DFT results

Task: estimate the r2SCAN on HSE06 geometries result for Re on Si's site in 4H-SiC (space group P63mc) (4H polytype, charge 0, spin 1/2, on the hexagonal site of Si, about Cs symmetry, nucleus: Si with 4 C at 1.88 to 1.89 Å, 3.14 Å from the atom with the most spin, mean of 2 alike) (remark: a mean over unlike nuclei or directions; the isotropic part lacks core polarization).
Answer: Si-29 contact hyperfine constant -12.5 MHz and ²⁹Si anisotropic HFCC A_aniso (A∥ = A_iso + 2A_aniso) -1.41 MHz